According to r2SCAN meta-GGA, CaSn6Ta6 (P6/mmm) has a product of resistivity and electron mean free path along the least favourable axis of 52.9 ×10⁻¹⁶ Ω m².
According to r2SCAN meta-GGA, CsEu(BH4)3 (P21212) has a mean Bader basin volume V_Bader of Cs of 38.9 Å^3, a mean Bader basin volume V_Bader of Eu of 19.2 Å^3, a mean Bader basin volume V_Bader of B of 3.7 Å^3 and a mean Bader basin volume V_Bader of H of 10.2 Å^3.
According to r2SCAN+rVV10, PaPb3Se6Tl2 (C2/m) has an E_above_hull of 16 meV atom⁻¹, a crystal binding energy relative to isolated atoms of 3.95 eV atom⁻¹, a ρ of 8.04 g/cc and a ΔEf with SOC of -0.782 eV atom⁻¹.
At the r2SCAN meta-GGA level, La2ZnSn (Fm-3m) shows a reflection dip wavelength λ_dip of 690 nm and a reflectance R(λ_dip) of 49 %.
According to r2SCAN meta-GGA, As2Hf3Ni4Sb2 (I-42m) has a pressure coefficient of the band gap dE_g/dP of 1.3 meV/GPa, a calculated bandgap volume deformation potential αV of -0.16 eV, a calculated volume deformation potential of the minimum direct band gap of -0.10 eV and a bulk modulus of 126 GPa.
At the r2SCAN meta-GGA level, MgSnSr (P-62m) shows a calculated band gap with SOC of 0.00 eV.
According to r2SCAN+rVV10, Cl2Cu3O6Te2 (C2/m) has a hole DOS mass mdh of 3.3 m₀, a NV (300 K) of 1.5e+20 cm^-3 and an energy separation to the next valence band of the same spin of 0.01 eV.
According to r2SCAN meta-GGA, Rh3Zn4 (R-3) has a ratio of absorption cross-section to particle volume for a small sphere suspended in water at wavelengths of 400 to 700 nm of 18 μm²/μm³ and a ratio of absorption cross-section to particle volume for a small sphere suspended in water at wavelengths of 700 to 1350 nm of 6.1 μm²/μm³.
According to r2SCAN meta-GGA, BaRh (Pnma) has a mean imaginary dielectric constant ε₂ due to interband transitions at wavelengths of 800 to 2500 nm of 21.
According to r2SCAN meta-GGA, Ag2CaMg4 (P42/mnm) has a perceptual lightness L* of 91, a redness (a*) of 0.00, a color parameter b* of 0.00 and a CIELAB chroma of 0.00.
According to r2SCAN+U, Ca2TaMoO6 (P21/m) has a density of states effective mass for electrons of 4.7 m₀, a Nc at 300 K of 2.6e+20 cm^-3, a gap to the next-higher conduction band in the same spin channel of 0.00 eV, an effective mass of a hole (m*h) of 3.8 m₀, a hole DOS mass mdh of 7.6 m₀ and a NV (300 K) of 5.3e+20 cm^-3.
At the r2SCAN meta-GGA level, InLa2Pt2 (P4/mbm) shows a La 5d partial density of states at the Fermi level per eV per La atom of 0.71, a La 4f partial density of states at the Fermi level per eV per La atom of 0.099, a Pt 5d partial density of states at the Fermi level per eV per Pt atom of 0.16, an In 5s partial density of states at the Fermi level per eV per In atom of 0.052 and an In 5p partial density of states at the Fermi level per eV per In atom of 0.71.
According to r2SCAN meta-GGA, La2RhGe (Amm2) has an ωp of 3.11 eV, a root-mean-square Fermi velocity of 3.15 ×10⁵ m/s, a resistivity–mean free path product (ρλ) of 17.3 ×10⁻¹⁶ Ω m², a smallest intraband plasma frequency of 2.13 eV, a highest plasma frequency ωp in any direction of 3.52 eV and a best-axis ρλ of 13.5 ×10⁻¹⁶ Ω m².
At the r2SCAN meta-GGA level, AgCuSn (Immm) shows a real part of the dielectric function at 633 nm of -21 and an imaginary dielectric function ε2(633 nm) of 9.8.
According to r2SCAN meta-GGA, AsBiC2Ti4 (P-6m2) (remark: metallic, and in good metals electrons carry most of the heat) has a B/G of 1.76, a longitudinal elastic wave velocity (vl) of 5.99 km/s, a transverse sound velocity of 3.40 km/s, a mean sound velocity vm of 3.78 km/s, a Debye characteristic temperature of 461 K and a minimum lattice thermal conductivity of 1.2 W/m·K.
According to r2SCAN meta-GGA, NbZn4 (Imma) has a calculated band gap of 0.00 eV.